According to rev-vdW-DF2, solid Al2(NEt2)2(tBu)2Cl2 (molecular crystal, space group P-1, 1 formula unit per primitive cell, hypothetical packing copied from the Ga analogue) (remark: this method missed its lab check on differences between like compounds; melting and decomposition are ignored; this method overstates metal-organics' vapor pressures, on average over tenfold; this functional's sublimation energies depend on the pseudopotentials) has a log10 VP (Pa, 25 °C) of -6.6, a log10 VP (Pa, 150 °C) of 0.4, a log10 VP (Pa, 200 °C) of 2.2, a log10 VP (Pa, 250 °C) of 3.6 and a T_sub(P_vap = 1 Torr) of 472 K. According to r2SCAN+rVV10//rev-vdW-DF2, solid Sn(Me)Cl3 (molecular crystal, space group Pna21) (remark: the same calculation in rev-vdW-DF2 missed its lab check on differences between like compounds; melting and decomposition are ignored) has a log10 VP (Pa, -25 °C) of -0.4, a log10 VP (Pa, 25 °C) of 2.1, a log10 VP (Pa, 75 °C) of 3.8 and a T_sub(P_vap = 1 Torr) of 299 K. At the rev-vdW-DF2 level, Hf(NO3)4 in solid form (molecular crystal, space group P21/c, Z = 4 in the primitive cell, hypothetical structure based on the Ti analogue) (remark: this method missed its lab check on differences between like compounds; melting and decomposition are ignored; this functional's sublimation energies depend on the pseudopotentials) shows a log10 VP (Pa, -25 °C) of -0.4, a log10 VP (Pa, 25 °C) of 2.4, a log10 VP (Pa, 75 °C) of 4.3 and a T_sub(P_vap = 1 Torr) of 293 K. According to r2SCAN-D4//rev-vdW-DF2, solid Zn2(S2CNEt2)4 (molecular crystal, space group P21/c, Z = 2 in the primitive cell) (remark: the same calculation in rev-vdW-DF2 missed its lab check on differences between like compounds; melting and decomposition are ignored; this method overstates metal-organics' vapor pressures, on average over tenfold) has a log10 VP (Pa, 25 °C) of -6.4, a log10 VP (Pa, 175 °C) of 1.8, a log10 VP (Pa, 225 °C) of 3.5, a log10 VP (Pa, 275 °C) of 4.8 and a T_sub(P_vap = 1 Torr) of 456 K.